Simulation summary

K3VSe4 (space group I-43m) by TM → mean electron effective mass 1.05 m_e
BeHg2Se3 (space group Cmc21) by LDA (remark: doubtful: it includes the strain energy of another functional's geometry) → formation energy -0.4 eV/atom
TaMo4 (space group I4/m), +3.6% biaxial strain in the (001) plane, other dimensions held by CHGNet 0.3.0 (machine-learned potential) → energy relative to the unstrained cell 59.03 meV/atom, mean in-plane stress, positive in tension 14.12 GPa
LiBa2TiO6 (space group Fm-3m), on the lattice of LiBa2RuO6 by r²SCAN+SOC → density of states within about 0.2 eV of the Fermi level 0.652 states/eV per atom, largest spin moment on one atom 0.467 μB, largest orbital moment on one atom, in size 0.008 μB
CaGa2P2O7 (space group R32), same cell size and shape as CaGa2As2O7 by MACE-MPA-0 (machine-learned potential) → lowest optical phonon at the zone centre (negative if imaginary) -36.50 cm⁻¹
RbScGeCl6 (space group P312) by G0W0+BSE → binding energy of the lowest direct exciton 1.302 eV, energy of the lowest bright exciton 4.524 eV, refractive index at 589 nm with excitons 1.847
Ga2Al2N3As (space group P3m1), (0001) biaxial strain, ε = +2% by PBEsol → volume 14 Å³/atom
Hf2Zr2Se7Te (space group Pm) by LDA (remark: doubtful: it includes the strain energy of another functional's geometry) → formation energy -1.3 eV/atom